Calculated properties

crystal; symmetry; system; theory; share of κ_lat due to interband phonon tunnelling at 300 K (r2SCAN, Boltzmann equation, mass substitution on one element) [%]; relative weight of four-phonon processes in the scattering of heat-conducting phonons at 300 K after changing the mass of one atomic species (r2SCAN Boltzmann transport) [%]; κ-weighted median phonon MFP at 300 K with mass substitution on one element (Boltzmann transport, r2SCAN meta-GGA) [nm]; r2SCAN phonon thermal conductivity in the a direction at 300 K from Boltzmann transport theory with one element's mass artificially altered [W/m-K]; r2SCAN lattice thermal conductivity κ_lat in the b direction at 300 K from the Boltzmann transport equation with one element's mass altered [W/m-K]; c-axis lattice thermal conductivity at 300 K from the Boltzmann transport equation in r2SCAN with the atomic mass of one element altered [W/m-K]
Be₃WN₄; Pmn2₁, No. 31; temperature: 300, mass of: Be, mass: 65.4; Boltzmann equation in r²SCAN, with Be's mass set to 65.4; 1.23; 6.1; 77.8; 23.03; 21.35; 22.67
KIrO₂; P6₃/mmc, No. 194; temperature: 300, mass of: K, mass: 85.5; Boltzmann equation in r²SCAN, with K's mass set to 85.5; 0.33; 12.8; 64.0; 52.83; 52.83; 6.89